NiZnSn (space group No. 216) by r2SCAN -> electronic density of states N(E_F) with SO coupling 0.42 per eV per atom
HfNiZn2 (space group Cmcm) by r2SCAN -> electronic density of states N(E_F) with SO coupling 0.52 per eV per atom, cohesive energy E_c including the spin-orbit interaction 3.71 eV per atom
HfRhPt6 (space group P4/mmm) by r2SCAN -> electronic density of states N(E_F) with SO coupling 0.89 per eV per atom, cohesive energy E_c including the spin-orbit interaction 5.80 eV per atom
SrIrCuGa (space group No. 160) by r2SCAN -> electronic density of states N(E_F) with SO coupling 0.52 per eV per atom
LiSbPo₂ (space group No. 15) by r2SCAN+rVV10 -> electronic density of states N(E_F) with SO coupling 0.17 per eV per atom
Nb2PdPt3 (space group Pmm2) by r2SCAN -> electronic density of states N(E_F) with SO coupling 0.57 per eV per atom
YPtCuGe₂ (space group No. 119) by r2SCAN -> electronic density of states N(E_F) with SO coupling 0.33 per eV per atom
Sc₂Ir₅AlB₂ (space group No. 127) by r2SCAN -> electronic density of states N(E_F) with SO coupling 0.09 per eV per atom, cohesive energy E_c including the spin-orbit interaction 6.58 eV per atom
Ag₃PtI₂Br₆ (space group No. 12) by r2SCAN+rVV10 -> electronic density of states N(E_F) with SO coupling 0.58 per eV per atom
Hf₃Cu₂Zn₃ (space group No. 189) by r2SCAN -> electronic density of states N(E_F) with SO coupling 0.78 per eV per atom, cohesive energy E_c including the spin-orbit interaction 3.95 eV per atom
SrAgAu₂Ge (space group No. 44) by r2SCAN -> electronic density of states N(E_F) with SO coupling 0.40 per eV per atom
CuAu₅ (space group No. 189) by r2SCAN -> electronic density of states N(E_F) with SO coupling 0.31 per eV per atom
K₃Pu₂O₅F₂ (space group No. 139) by r2SCAN -> electronic density of states N(E_F) with SO coupling 0.92 per eV per atom
Ac₆SbO₁₂ (space group No. 148) by r2SCAN -> electronic density of states N(E_F) with SO coupling 0.64 per eV per atom
Ti₆IrGa₅ (space group No. 71) by r2SCAN -> electronic density of states N(E_F) with SO coupling 0.62 per eV per atom
Hf₂TiRh₉ (space group No. 123) by r2SCAN -> electronic density of states N(E_F) with SO coupling 0.85 per eV per atom, cohesive energy E_c including the spin-orbit interaction 6.07 eV per atom
Mg3IrPt2 (space group Cmmm) by r2SCAN -> electronic density of states N(E_F) with SO coupling 0.21 per eV per atom, cohesive energy E_c including the spin-orbit interaction 4.32 eV per atom
Ca2Pd2Au (space group C2/c) by r2SCAN -> electronic density of states N(E_F) with SO coupling 0.27 per eV per atom
LaIr₅ (space group No. 191) by r2SCAN -> electronic density of states N(E_F) with SO coupling 1.30 per eV per atom, cohesive energy E_c including the spin-orbit interaction 6.30 eV per atom
Ca₂AuZn (space group No. 38) by r2SCAN -> electronic density of states N(E_F) with SO coupling 0.60 per eV per atom
LaCuSn₃ (space group No. 65) by r2SCAN -> electronic density of states N(E_F) with SO coupling 0.34 per eV per atom
Ta₂AuC (space group No. 194) by r2SCAN -> electronic density of states N(E_F) with SO coupling 0.49 per eV per atom
Rb₃NaMg₂Pb₂ (space group No. 6) by r2SCAN -> electronic density of states N(E_F) with SO coupling 0.016 per eV per atom
NpAm₂N₄ (space group No. 55) by r2SCAN -> electronic density of states N(E_F) with SO coupling 1.16 per eV per atom
MnRhIr₂ (space group No. 123) by r2SCAN -> electronic density of states N(E_F) with SO coupling 0.89 per eV per atom, cohesive energy E_c including the spin-orbit interaction 5.55 eV per atom
Sr₂PtIn₂ (space group No. 12) by r2SCAN -> electronic density of states N(E_F) with SO coupling 0.56 per eV per atom
Rb3Mn2I8 (space group R-3m) by r2SCAN+U+rVV10 -> electronic density of states N(E_F) with SO coupling 0.41 per eV per atom
Sr₂NiSn₈ (space group No. 123) by r2SCAN -> electronic density of states N(E_F) with SO coupling 0.40 per eV per atom
K₂YPaS₄ (space group No. 10) by r2SCAN+rVV10 -> electronic density of states N(E_F) with SO coupling 0.30 per eV per atom
TiW3B4 (space group Pmm2) by r2SCAN -> electronic density of states N(E_F) with SO coupling 0.34 per eV per atom, cohesive energy E_c including the spin-orbit interaction 7.11 eV per atom
Ba₄PI₃ (space group No. 65) by r2SCAN+rVV10 -> electronic density of states N(E_F) with SO coupling 0.40 per eV per atom
HfTiRh6 (space group P4/mmm) by r2SCAN -> electronic density of states N(E_F) with SO coupling 0.86 per eV per atom, cohesive energy E_c including the spin-orbit interaction 5.99 eV per atom